* trigonal Zr₁₀SiAsSb₆ (P-31m, No. 162): DFT-r2SCAN (remark: doubtful: it includes the strain energy of another functional's geometry) ΔH_mix relative to Zr₅SiSb₃ (P63/mcm) and Zr₅AsSb₃ (P63/mcm) 1.439 meV atom⁻¹